Computed values

r2SCAN molecular dynamics gives the recoil ejection of SiCl from the surface of Cl-modified Si(100) (5.1 Cl atoms/nm² added to the clean p(2×2) buckled-dimer surface) (single 9.406 eV recoil event, entire SiCl fragment knocked perpendicularly away from the surface, initially held by 3 Si–Si bonds with its Si atom 1.94 Å lower than the highest atom, lateral cell area 1.18 nm², 0 K) a force pulling the SiCl back (at 117.52 fs) of 0.61 eV/Å and a force pulling the SiCl back (at 151.04 fs) of 0.21 eV/Å.